First-principles data

## amorphous HfO2 with 6.7 OH per nm², diethylzinc adsorbed on a full inhibitor layer of aniline (bound by aniline + OH* → C6H6N* + H2O; 4.2 per nm²), less one molecule per cell,, 1.19 nm² cell
optB88-vdW//r2SCAN+rVV10 results
remark: not checked against measurements; one patch of a glass that a learned potential made
molecular E_ads, negative for exothermic adsorption: -0.82 eV